r2SCAN meta-GGA gives Be₂Sc₂C₂S in No. 194 a magnetization M of 0.00 μ_B/atom. r2SCAN+rVV10 gives Mn₃MoNbP₅ in No. 186 (remark: the magnetic order is undecided) a magnetization M of 0.27 μ_B/atom. DFT (PBEsol) predicts that marcasite-type FeSe2 in Pnnm has a magnetization M of 0.00 μ_B/atom. r2SCAN+rVV10 predicts that Cu₂SO₄ (cuprous sulfate) in No. 70 has a magnetization M of 0.00 μ_B/atom. r2SCAN meta-GGA predicts that Y3ScO6 in R-3 has a magnetization M of 0.00 μ_B/atom. r2SCAN meta-GGA predicts that Fe₃MnBi₂BaKO₁₀ in No. 25 has a magnetization M of 0.00 μ_B/atom. r2SCAN meta-GGA gives SnCs₄Ge₈ in No. 107 a magnetization M of 0.00 μ_B/atom. r2SCAN meta-GGA predicts that Ca3ZrO5 in Cmc21 has a magnetization M of 0.00 μ_B/atom. optB86b-vdW gives 1T-niobium disulphide in No. 164 a magnetization M of 0.00 μ_B/atom. r2SCAN meta-GGA gives Y4ZrSi in P-1 a magnetization M of 0.00 μ_B/atom. r2SCAN+rVV10 predicts that Bi₂Au₄S in No. 12 has a magnetization M of 0.00 μ_B/atom. r2SCAN+rVV10 predicts that GaCuP in No. 216 has a magnetization M of 0.00 μ_B/atom.